Computed values

Q: What does ωB97M-V/SMD//B3LYP-D4 with no outer waters give for [Au(C₂H₃O₂)(OH)(H₂O)₂]+ (solvent: water) (square planar, singlet, ligand bound by 1 carboxyl O; ligand, in any protonation state: acetate)?
A: The WBI(Au–O_carboxyl) is 0.47, the Au-OH bond order (Wiberg) is 0.59, the minimum gold–water Wiberg bond index is 0.30 and the max. WBI(Au–OH2) is 0.31.